Computed values

compound	symmetry	expt.	theory	result
GaFe2Li3O6	P-3m1	-	r2SCAN+U	computed Eg (direct) 2.02 eV
Rb2MoF6	P-3m1	-	r2SCAN+U	computed Eg (direct) 1.91 eV
MgLiBN2	I-4m2	MgLiBN2 (tetragonal): density 1.81 g/cm³ (X-ray density)	r2SCANh	computed Eg (direct) 4.57 eV; density 1.86 g/cm^3; energy above the convex hull of competing phases -16 meV atom⁻¹
Re3Se2Br5	R3	-	HSE06	computed Eg (direct) 2.67 eV
CaBaCs2Cl6	Fm-3m	-	r2SCAN0	computed Eg (direct) 7.40 eV; density 2.97 g/cm^3; energy above the convex hull of competing phases 50 meV atom⁻¹
AlTlSBr2	P21	-	HSE06	computed Eg (direct) 4.06 eV
Ge2TeSe	R3m	-	HSE06	computed Eg (direct) 0.90 eV
RbCsI2	P4/mmm	-	HSE06	computed Eg (direct) 4.93 eV
TaO2Cl2	P-1	-	HSE06	computed Eg (direct) 2.56 eV
TiCs2F6	Fm-3m	-	HSE06	computed Eg (direct) 7.35 eV
SnAgF6	P-1	-	HSE06	computed Eg (direct) 2.96 eV
CsTaAs2O8	C2/m	-	HSE06	computed Eg (direct) 4.91 eV